DFT results

With r2SCAN-D4//ωB97X-D3(BJ), we obtain for the electron-induced dipolar dissociation of gaseous Co(OAc)2 into Co(OAc)⁺ and OAc⁻ (remark: not checked against measurements) a reaction threshold energy from thermochemistry at 0 K of 8.95 eV.

Calculations on the gas-phase electron-impact dissociative ionization e + OCH2CF3 → CF3CHO⁺ + H + 2e (parent molecule: 2,2,2-trifluoroethoxyl radical) with ωB97M-V//ωB97X-D3(BJ) (remark: not checked against measurements) yield a reaction threshold energy from thermochemistry at 0 K of 12.07 eV.

Calculations on the gas-phase reaction e + CoO(OH) → Co(OH) + O⁺ + 2e with r2SCAN-D4//ωB97X-D3(BJ) (remark: not checked against measurements) yield a reaction threshold energy from thermochemistry at 0 K of 18.64 eV.

With r2SCAN-D4//ωB97X-D3(BJ), we obtain for the gas-phase dissociative electron attachment e⁻ + ZrCpF2 → ZrF2 + Cp⁻ (remark: not checked against measurements; a ground state's spin is unsure) a reaction threshold energy from thermochemistry at 0 K of 2.78 eV.

Calculations on ion-pair production in the gas phase (e + TaCl5(OH2) → H2O⁺ + TaCl5⁻ + e) with PBE0-D3(BJ)//ωB97X-D3(BJ) (remark: not checked against measurements) yield a reaction threshold energy from thermochemistry at 0 K of 10.59 eV.

With ωB97M-V//ωB97X-D3(BJ), we obtain for the gas-phase ion-pair formation e⁻ + BMe3(AsH3) → BMe2(AsH3)⁺ + CH3⁻ + e⁻ (remark: not checked against measurements) a reaction threshold energy from thermochemistry at 0 K of 9.32 eV.

With ωB97M-V//ωB97X-D3(BJ), we obtain for the gas-phase ion-pair formation e⁻ + TaCl2(OEt) → TaCl2⁻ + OEt⁺ (rearranged) + e⁻ (remark: not checked against measurements; spin-contaminated; a ground state's spin is unsure) a reaction threshold energy from thermochemistry at 0 K of 9.73 eV.

With B2GP-PLYP-D3(BJ)//ωB97X-D3(BJ), we obtain for the gas-phase electron-impact dissociative ionization ZrF2(NH2) + e⁻ → NH2⁺ + ZrF2 + 2e⁻ (remark: not checked against measurements; a ground state's spin is unsure) a reaction threshold energy from thermochemistry at 0 K of 15.71 eV.

Calculations on the gas-phase ion-pair formation e⁻ + c-C4F8O → C4F7O⁺ (SMILES F[C]1OC(F)(F)C(F)(F)C1(F)F) + F⁻ + e⁻ (parent molecule: octafluorotetrahydrofuran) with r2SCAN-D4//ωB97X-D3(BJ) (remark: not checked against measurements) yield a reaction threshold energy from thermochemistry at 0 K of 10.03 eV.

With B2GP-PLYP-D3(BJ)//ωB97X-D3(BJ), we obtain for the gas-phase dissociative ionization e⁻ + HfCpF3 → HfCpF2 + F⁺ + 2 e⁻ (remark: not checked against measurements) a reaction threshold energy from thermochemistry at 0 K of 24.11 eV.

Calculations on the gas-phase ionizing electron–Si2HCl5 collision yielding Cl + SiCl3SiHCl⁺ + 2e with the ion in a rearranged structure (parent molecule: pentachlorodisilane) with r2SCAN-D4//ωB97X-D3(BJ) (remark: not checked against measurements) yield a reaction threshold energy from thermochemistry at 0 K of 12.07 eV.

With ωB97M-V//ωB97X-D3(BJ), we obtain for the gas-phase dissociative ionization e⁻ + SiMe2(OSiMe3)2 → (CH3)3SiOSi(CH3)OSi(CH3)3⁺ + CH3 + 2 e⁻ (parent molecule: octamethyltrisiloxane) (remark: not checked against measurements) a reaction threshold energy from thermochemistry at 0 K of 9.53 eV.

With CCSD(T)//ωB97X-D3(BJ), we obtain for the gas-phase dissociative ionization e⁻ + Mg(allyl)2 → Mg(allyl) + allyl⁺ + 2 e⁻ (remark: not checked against measurements) a reaction threshold energy from thermochemistry at 0 K of 10.32 eV.

With PBE0-D3(BJ)//ωB97X-D3(BJ), we obtain for the gas-phase dissociative electron attachment e⁻ + GaMe2(SMe) → GaMe2⁻ + SMe (remark: not checked against measurements) a reaction threshold energy from thermochemistry at 0 K of 2.63 eV.

With ωB97M-V//ωB97X-D3(BJ), we obtain for the gas-phase ion-pair formation e⁻ + Cu(acac)(N2) → Cu(N2)⁺ + acac⁻ + e⁻ (acac: acetylacetonato) (remark: not checked against measurements) a reaction threshold energy from thermochemistry at 0 K of 8.03 eV.

With r2SCAN-D4//ωB97X-D3(BJ), we obtain for the gas-phase dissociative ionization e⁻ + SiF3(NCO) → SiF2(NCO)⁺ + F + 2 e⁻ (remark: not checked against measurements) a reaction threshold energy from thermochemistry at 0 K of 15.24 eV.